Computed values

According to HSE06-D3(BJ)//r2SCAN+rVV10, a neutral S atom on Si's site in clean Si(001)-(2×1) under −1.5% biaxial strain (lateral cell area of 2.29 nm²) (remark: r2SCAN+rVV10 missed its lab check; includes a rearrangement of the surface; its electronic state is in doubt; may include the trapping of the dopant's carrier) has a segregation energy to the 4th atomic layer from the 9th, under a dimer row (negative = energetically favored) of -1.53 eV.